Simulation summary

SiO2(101) surface (α-cristobalite) bearing 4.9 OH/nm² as single silanols, reaction O-Co(C5H5)* + H2 → O-CoH* + CpH (co-reactant's ligand exchange; following O-H* + CoCp2 → O-Co(C5H5)* + CpH; the grafted Co is bonded to one O and one OH of the surface), lateral cell area of 1.63 nm²
functional: r2SCAN+rVV10
remark: the reference surface isn't in its lowest form
length of the new Co-H bond in the product: 1.58 Å